Calculated properties

[CCSD(T)//ωB97X-D3(BJ)] the gas-phase ion-pair formation e⁻ + SiH(SH) → SiH⁺ + SH⁻ + e⁻ (remark: not checked against measurements): thermodynamic threshold (T = 0 K) = 9.44 eV
[PBE0-D3(BJ)] gaseous Ta(NtBu)Me3: molecular dipole moment = 0.47 D, E_HOMO = -6.93 eV, calculated ε_LUMO − ε_HOMO = 6.19 eV, ZPVE = 602.6 kJ mol⁻¹, S°_298 = 518 J/(mol K), harmonic vibrational frequency of the most intense IR band = 1355 cm^-1
[harmonic transition-state theory on rev-vdW-DF2] elementary step CH2C(O)CHC(CH2)O* → CH2C(O)CHC(CH)O* + H* on CO-covered Ru(0001) with 3.9 preadsorbed CO per nm², lateral cell area: 1.02 nm² (remark: this method missed its lab check on clean surfaces' barriers): log10(kf/s⁻¹) at 200 °C = 3.6, log10(kf/s⁻¹) at 300 °C = 5.4, log10(kf/s⁻¹) at 400 °C = 6.6, log10 of the reverse rate constant in s⁻¹ at 300 °C, per site at unit coverages = 7.9
[r2SCAN] non-crystalline In–Ga–Zn oxide with [In]:[Ga]:[Zn] = 5:1:6, Ga atom (bonded to 4 O; 2.57 Å from the defect) at an O vacancy holding two H (charge +2; as one H on metal and a hydroxyl; the missing O was bonded to 3 In; nearest metals In at 2.0 Å, In at 2.3 Å, In at 2.6 Å, In at 2.9 Å and In at 3.3 Å) (remark: such values missed their lab check; a learned potential made the glass): ⁷¹Ga quadrupolar coupling constant C_Q = 21.5 MHz, η (EFG) = 0.67
[r2SCAN+rVV10] a free-standing (011) film of 8 cation layers cut from polar orthorhombic (Pca21) HfO2, polar axis c, with 2 H2O taken up on each face per 37 Å² cell (remark: not checked against measurements): mean Bader charge of the cations in cation layer 1 from the face the polarization points toward = 2.63 e, mean Bader charge of the cations in cation layer 2 from the face the polarization points toward = 2.66 e, mean Bader charge of the cations in cation layer 3 from the face the polarization points toward = 2.65 e, mean Bader charge of the cations in cation layer 4 from the face the polarization points toward = 2.66 e, mean Bader charge of the cations in cation layer 5 from the face the polarization points toward = 2.66 e, mean Bader charge of the cations in cation layer 6 from the face the polarization points toward = 2.66 e
[rev-vdW-DF2 on r2SCAN+rVV10 geometries] amorphous SiC:H with a hydrogen content of 42 at.% (simulation cell Si40C44H60), one Xe atom, diffusion bottleneck in a single cell, its center 1.04 Å from the closest atom of the guest-free glass, closest contact d(Xe–H) = 2.36 Å (remark: not checked against measurements; the glass is a bond-switching model; the top is approximate, as no saddle converged): overall permeation barrier along the optimal minimum-energy path (MEP) through the glass, referenced to the isolated gas species = 4.19 eV, percolation barrier for diffusion through the glass, measured from the deepest site = 3.51 eV
[r2SCAN+rVV10] free-standing (010) slab of polar orthorhombic (Pca21) ZrO2 with 6 cation layers, ε_biaxial = +1.5%, bare slab, polar axis ∥ [001] (remark: not checked against measurements; it may have no barrier to the lower form; only metastable): E_surf (mean of both faces, relative to the equally strained crystal) = 2.01 J/m², energy difference ΔE relative to the undeformed monoclinic (P21/c) bulk crystal = 630.0 meV per cation, relative energy (vs. this slab's lowest-energy structure found) = 27 meV per cation, magnitude of the vacuum-level step across the film = 0.00 eV
[r2SCAN] non-crystalline In–Ga–Zn oxide with [In]:[Ga]:[Zn] = 1:3:2, Zn atom (neighbours O at 1.96, 1.96, 2.11 and 2.28 Å; nearest metal Zn at 2.74 Å; 1.66 Å from the defect) at an O vacancy (charge +1; the missing O was bonded to 1 In, 1 Ga and 1 Zn; nearest metals Zn at 1.7 Å, Ga at 1.9 Å, In at 2.6 Å, Ga at 3.0 Å and Ga at 3.0 Å) (remark: a learned potential made the glass; this form is never the stable one in HSE06): s-orbital spin population in the atom's PAW sphere = 0.031 electrons, p-orbital spin population in the atom's PAW sphere = 0.026 electrons, d spin density integrated over the atom's PAW sphere = 0.009 electrons
[r2SCAN] amorphous oxide of In and Zn in the atomic ratio 1:1, Zn atom (bonded to 5 O at 1.91 to 2.50 Å), quenched sample no. 4, free of defects (remark: such values missed their lab check; a learned potential made the glass): QCC C_Q for Zn-67 = -24.5 MHz, η (EFG) = 0.86
[rev-vdW-DF2] Si-terminated CoSi2(111) with one Si atom in the surface plane replaced by S (remark: this method missed its lab check on pure metals; the thin clean slab is slightly more stable with its upper planes slid): substitutional formation energy E_f (μ_S from gaseous H2S minus H2, μ_Si from bulk solid Si) = -0.86 eV, seg. energy (ref. like site at depth 6.1 Å, negative favors this site) = -1.65 eV
[r2SCAN-D4//ωB97X-D3(BJ)] splitting of a free MnI(CO)5 molecule into neutral Mn(CO)5 and I fragments (remark: not checked against measurements): bond strength (BDE, 0 K) = 2.17 eV
[PBEsol] CuAl (C2/m), exchange of a host Cu atom with a neighboring Cu vacancy, Cu(2a) → Cu(4i) jump, d = 2.54 Å, fractional displacement (0.11, 0, -0.23), 4i site with nearest neighbor Al at 2.49 Å, β = 125° (remark: not checked against measurements): energy barrier Eb = 1.12 eV, energy barrier for the reverse jump = 0.85 eV
[HSE06 ΔSCF on r2SCAN+rVV10 geometries] clean Si(100)-p(2×2) with buckled dimers, Cl atom (bonded to Si of the surface) of reacted BCl3 (split into BCl2 (on Si) and Cl (on Si)), coverage 0.85 × 10¹⁴ cm⁻² (remark: not checked against measurements; other products may be lower): Cl 2p3/2 binding energy minus that of Cl bonded to B in gaseous BCl3 = -2.93 eV
[RPBE] Te solute atom in the Σ9 (221)/[1-10] symmetric tilt GB of face-centred cubic Ag, areal solute density 1/0.76 nm⁻² (remark: only its sign in r2SCAN was checked against measurements): Δ(2γ_int) per solute atom in the Rice-Wang model, solute at its most stable site on either fracture surface (negative = embrittling) = -0.99 eV
[DD-PBE0 on HSE06 geometries] α-quartz SiO2 (P3221), Mg on Si's site next to a vacancy of O, charge +1, spin 1/2, about C1 symmetry, nucleus: Si with 4 O at 1.58 to 1.81 Å, part of the defect, 5.81 Å from the atom with the most spin (remark: HSE06, which gave the structure, may spread the hole too far; the isotropic part lacks core polarization): isotropic part of the ²⁹Si hyperfine tensor = -0.02 MHz, ²⁹Si anisotropic hyperfine parameter b (with A∥ = a + 2b) = -0.07 MHz
[r2SCAN] interstitial O at the asymmetric 61.9° grain boundary (1 -5 5)/(-7 -1 1) (Σ17) in bcc Mo, site ranked 19 of 60 from the most stable by a learned potential, 0.71 solute atoms per nm² (remark: not checked against measurements): ΔE_seg (reference: solute at its most stable site in bulk Mo, negative = favourable) = -1.65 eV
[r2SCAN] Cu (Fm-3m), beryllium on a copper site at a coherent twin boundary (CTB) on (111) (remark: not checked against measurements): segregation energy at the site closest to the fault plane (negative = bound) = -0.031 eV
[HSE06 on r2SCAN geometries] amorphous oxide of In and Zn in the atomic ratio 1:3, O atom (bonded to 2 In and 2 Zn; 3.39 Å from the defect) at an O vacancy holding one H (charge -1; as H on metal; the missing O was bonded to 1 In and 3 Zn; nearest metals Zn at 1.5 Å, Zn at 2.0 Å, Zn at 2.1 Å, In at 2.1 Å and In at 3.5 Å) (remark: such values missed their lab check; a learned potential made the glass; it may ionize in a larger cell; metals trap two of the electrons, and in HSE06 such forms are almost never as stable as charge +1): ¹⁷O quadrupolar coupling constant C_Q = -2.22 MHz
[r2SCAN+rVV10] AlCl3 adsorbed on a free monolayer of MoS2, with one top S in 16 missing, coverage 0.72 per nm², intact: net Bader charge of the adsorbate = 0.01 e, change in vacuum level on adsorption = 0.67 eV
[r2SCAN] ordered Hf0.5Zr0.5O2 (Cmmm), substitutional Sb on the Hf site: Bader charge of the Sb atom in charge state +1 = 3.10 e, Bader charge of the Sb atom in charge state -1 = 2.09 e
[HSE06] beta-Si3N4 (P6_3/m), substitutional Cd on the Si site, μ_tot(q = +1) = 1 μB, μ_tot(q = 0) = 2 μB (remark: the spin is unsure; a lower electronic state was found; such values missed their lab check): ΔE_rel at q = +1, initial geometry q = 0 = 0.61 eV, ΔE_rel at q = 0, initial geometry q = +1 = 3.91 eV
[a mean-field microkinetic model on rev-vdW-DF2 (worse than guessing on published processes)] thermal ALD of Rh on Rh(111) from Rh(C2H4)2(acac), then chd, doses: 10 Pa for 2 s then 100 Pa for 10 s, with 5 s purges, acac: acetylacetonate, chd: 1,3-cyclohexadiene (remark: this model missed its lab check; the model has no sink for the precursor's carbon, so any that stays limits growth; no growth of Rh, with solid C favoured; that may be false, as this functional puts deposition too far uphill): net areal density of Rh atoms added per cycle at 300 °C = 0.00 atoms/nm², net areal density of Rh atoms added per cycle at 400 °C = 0.00 atoms/nm²
[r2SCAN-D4//ωB97X-D3(BJ)] gas-phase DI channel e⁻ + TiClBr → 2e⁻ + TiBr⁺ + Cl (remark: not checked against measurements; an electronic state is unsure): thermodynamic threshold (T = 0 K) = 12.02 eV
[r2SCAN+rVV10] tetragonal (P42/nmc) HfO2 with Al on 6.25% of the cation sites and Nb on 6.25% of the cation sites, clamped to the polar phase's (001) plane at +2% biaxial strain, in its own lowest orientation, one quasi-random Hf28Al2Nb2O64 cell (remark: the tetragonal cell is distorted, and is tetragonal only on average): volume per cation = 33.94 Å³, mean of the two in-plane normal stresses (positive in tension) = 3.9 GPa